DFT results

Th2Bi (I4/mmm) | r2SCAN+rVV10 | density ρ: 11.79 g/cc | formation energy with respect to competing phases: 20 meV/atom | cohesive energy per atom: 5.60 eV atom⁻¹ | total density of states (TDOS) at E$_{F}$: 0.72 per eV per atom
tetragonal Hg$_{8}$Mg$_{2}$S$_{9}$Se (#115) | r2SCAN+rVV10 | density ρ: 6.64 g/cc | formation energy with respect to competing phases: 49 meV/atom | cohesive energy per atom: 2.48 eV atom⁻¹
BaSe (P63/mmc), K on Ba's site | the study of a defect (r2SCAN, against HSE06's band edges, with one trapped carrier's self-interaction removed) | defect formation energy E$_{f}$ (E$_{F}$ at midgap, most favorable chemical potentials): -0.35 eV
tetragonal GdO$_{4}$Pa (#141) | DFT-HSE06 | V/N: 13.0 Å³ per atom
IrIn (Cmcm) | DFT-r2SCAN | B$_{0}$: 171 GPa
NiZnSb (Pnma) | DFT-r2SCAN | V/N: 17.0 Å³ per atom
monoclinic La$_{6}$O$_{13}$Zn$_{4}$ (#8) | r2SCAN+U | magnetization M: 0.00 μB/atom
rhombohedral IrLiPt$_{3}$Zn$_{3}$ (#166) | DFT-r2SCAN | B$_{0}$: 188 GPa